{"compound": "amorphous-phase In₂O₃", "system": "O atom (bonded to 3 In; to 4 In without the defect; 2.84 Å from the defect) at an O vacancy holding one H (charge -1; as H on metal; the missing O was bonded to 3 In; nearest metals In at 1.8 Å, In at 1.9 Å, In at 2.2 Å, In at 3.5 Å and In at 3.5 Å)", "method": "HSE06 on r²SCAN geometries", "remark": "such values missed their lab check; a learned potential made the glass; it may ionize in a larger cell; metals trap two of the electrons, and in HSE06 such forms are almost never as stable as charge +1", "¹⁷O NMR quadrupolar coupling parameter C_Q [MHz]": 5.23}
{"compound": "low-density non-crystalline InGaZnO₄ (mass density 5.24 g/cm³)", "system": "O atom (bonded to 1 In, 1 Ga and 1 Zn; 2.94 Å from the defect) at an O vacancy holding one H (charge +1; as H on metal; the missing O was bonded to 1 In, 1 Ga and 1 Zn; nearest metals Zn at 1.9 Å, In at 2.2 Å, Zn at 2.7 Å, Ga at 2.9 Å and In at 3.2 Å)", "method": "LAK on r²SCAN geometries", "remark": "such values missed their lab check; a learned potential made the glass", "¹⁷O NMR quadrupolar coupling parameter C_Q [MHz]": 5.28}
{"compound": "amorphous In-Zn mixed oxide with a molar In-to-Zn ratio of 1:2", "system": "O atom (bonded to 3 In and 1 Zn at 1.99 to 2.27 Å), non-defective cell, melt-quench realization 2", "method": "LAK on r²SCAN geometries", "remark": "such values missed their lab check; a learned potential made the glass; the sign means little, as η is near 1", "¹⁷O NMR quadrupolar coupling parameter C_Q [MHz]": -1.51}
{"compound": "amorphous In-Ga mixed oxide with a molar In-to-Ga ratio of 1:1", "system": "O atom (neighbours Ga at 1.87 Å (which has 4 O), In at 2.04 Å (4 O), In at 2.20 Å (4 O); 2.53 Å from the defect) at an O vacancy (charge 0; the missing O was bonded to 3 In; nearest metals In at 1.8 Å, In at 2.0 Å, In at 2.0 Å, Ga at 3.2 Å and In at 3.6 Å)", "method": "r2SCAN", "remark": "such values missed their lab check; a learned potential made the glass", "¹⁷O NMR quadrupolar coupling parameter C_Q [MHz]": 5.87, "quadrupole asymmetry parameter η": 0.10}
{"compound": "amorphous In-Zn mixed oxide with a molar In-to-Zn ratio of 1:3", "system": "O atom (bonded to 1 In and 3 Zn; 2.81 Å from the defect) at an O vacancy holding one H (charge +1; as H on metal; the missing O was bonded to 2 In and 2 Zn; nearest metals Zn at 1.8 Å, Zn at 2.3 Å, In at 2.5 Å, In at 2.6 Å and Zn at 2.8 Å)", "method": "LAK on r²SCAN geometries", "remark": "such values missed their lab check; a learned potential made the glass", "¹⁷O NMR quadrupolar coupling parameter C_Q [MHz]": 0.93}
{"compound": "amorphous Ga-Zn oxide (Ga:Zn = 5:1)", "system": "O atom (bonded to 2 Ga and 1 Zn at 1.84 to 2.03 Å) (the higher in coupling of 2 such), defect-free, quenched sample 2", "method": "LAK on r²SCAN geometries", "remark": "such values missed their lab check; a learned potential made the glass; the sign means little, as η is near 1", "¹⁷O NMR quadrupolar coupling parameter C_Q [MHz]": 2.35}
{"compound": "amorphous InGaZnO_x (In/Ga/Zn molar ratio 2/3/1)", "system": "O atom (bonded to 3 In and 1 Ga; 3.12 Å from the defect) at interstitial H (charge +1; as a hydroxyl; nearest metals In at 2.7 Å, In at 2.8 Å, In at 2.9 Å, In at 2.9 Å and In at 3.0 Å)", "method": "LAK on r²SCAN geometries", "remark": "such values missed their lab check; a learned potential made the glass", "¹⁷O NMR quadrupolar coupling parameter C_Q [MHz]": 2.36}
{"compound": "amorphous In-Ga-Zn oxide (In:Ga:Zn = 4:2:3)", "system": "O atom (bonded to 2 In, 1 Ga and 1 Zn; to 2 In, 2 Ga and 1 Zn without the defect; 2.37 Å from the defect) at an O vacancy (charge +2; the missing O was bonded to 2 In and 1 Ga; nearest metals In at 2.3 Å, In at 2.3 Å, Ga at 2.4 Å, Zn at 2.6 Å and Zn at 3.4 Å)", "method": "LAK on r²SCAN geometries", "remark": "such values missed their lab check; a learned potential made the glass", "¹⁷O NMR quadrupolar coupling parameter C_Q [MHz]": -2.96}
{"compound": "amorphous In-Zn mixed oxide with a molar In-to-Zn ratio of 1:5", "system": "O atom (of a hydroxyl; neighbours Zn at 2.00 Å (which has 3 O), Zn at 2.03 Å (4 O), Zn at 2.08 Å (5 O); H at 1.008 Å; 1.01 Å from the defect) at interstitial H (charge -1; as a hydroxyl; nearest metals Zn at 2.3 Å, Zn at 2.3 Å, Zn at 2.6 Å, Zn at 2.7 Å and Zn at 2.9 Å)", "method": "r2SCAN", "remark": "such values missed their lab check; a learned potential made the glass; it may ionize in a larger cell; metals trap two of the electrons, and in HSE06 such forms are almost never as stable as charge +1", "¹⁷O NMR quadrupolar coupling parameter C_Q [MHz]": -4.39, "quadrupole asymmetry parameter η": 0.49}
{"compound": "amorphous InGaZnO_x (In/Ga/Zn molar ratio 1/3/2)", "system": "O atom (bonded to 2 Ga and 2 Zn at 1.89 to 2.25 Å), non-defective cell, melt-quench realization 4", "method": "r2SCAN", "remark": "such values missed their lab check; a learned potential made the glass", "¹⁷O NMR quadrupolar coupling parameter C_Q [MHz]": -2.40, "quadrupole asymmetry parameter η": 0.40}
{"compound": "amorphous In-Ga mixed oxide with a molar In-to-Ga ratio of 3:1", "system": "O atom (bonded to 2 In and 1 Ga; 3.09 Å from the defect) at an O vacancy holding one H (charge -1; as H on metal; the missing O was bonded to 3 In and 1 Ga; nearest metals Ga at 1.6 Å, In at 2.3 Å, In at 2.6 Å, In at 3.0 Å and In at 3.6 Å)", "method": "HSE06 on r²SCAN geometries", "remark": "such values missed their lab check; a learned potential made the glass; it may ionize in a larger cell; metals trap two of the electrons, and in HSE06 such forms are almost never as stable as charge +1", "¹⁷O NMR quadrupolar coupling parameter C_Q [MHz]": 5.27}
{"compound": "amorphous InGaZnO_x (In/Ga/Zn molar ratio 3/1/2)", "system": "O atom (bonded to 3 In; 3.43 Å from the defect) at an O vacancy (charge +2; the missing O was bonded to 3 In and 1 Zn; nearest metals In at 2.4 Å, In at 2.5 Å, In at 2.6 Å, Zn at 2.8 Å and In at 3.5 Å)", "method": "HSE06 on r²SCAN geometries", "remark": "such values missed their lab check; a learned potential made the glass", "¹⁷O NMR quadrupolar coupling parameter C_Q [MHz]": 6.22}